Simulation summary

## amorphous InGaZnO4 cooled from the melt at 270 K/ps, O atom (bonded to 1 In, 2 Ga and 1 Zn; 3.43 Å from the defect) at interstitial H (charge +1; as a hydroxyl; nearest metals Ga at 2.3 Å, In at 2.5 Å, Ga at 2.5 Å, Zn at 2.6 Å and Ga at 2.7 Å)
LAK on r2SCAN geometries results
remark: such values missed their lab check; a learned potential made the glass
quadrupole coupling C_Q of ¹⁷O: 2.56 MHz

## adsorbed Al(C5H7O2)(CH3) on the mixed Al–Sc-terminated (111) facet of Al3Sc, acac: acetylacetonate
RPBE//rev-vdW-DF2 results
remark: the same calculation in rev-vdW-DF2 missed its lab check; some starts fell apart, so it may be short-lived
formation energy (against Al(s), CH4(g), H2O(g) and H2(g)): 5.47 eV

## one Rh atom on free-standing pristine monolayer 1T-SnS2
rev-vdW-DF2 on r2SCAN+rVV10 geometries results
remark: the same calculation in r2SCAN+rVV10 missed its lab check
binding energy (at its deepest site, against the free atom, positive if bound): 5.13 eV
energy relative to the free atom (at the transition state for passing through): -3.15 eV

## α-cristobalite SiO2(101) surface with 4.9 single silanol groups per nm², surface O atom (bonded to Si, and to In of the adsorbate; 0.4 Å below the adsorbate-free surface's top heavy atom) beside the adsorbed product of the step In-O-H* + HfCl4 → In-O-HfCl3* + HCl (earlier: InMe3 binds at O-H and loses Me as CH4, then H2O replaces the grafted group's Me with OH, releasing CH4 (twice)), at a coverage of 0.61/nm²
PBEsol ΔSCF on r2SCAN+rVV10 geometries results
remark: its lab check passed, but had no case like this; the product may have lower forms
core-level O 1s binding energy (from the vacuum level of the adsorbate-free surface, calibrated to one measured line): 536.65 eV
core-level O 1s binding-energy shift (relative to the substrate's own line): -1.29 eV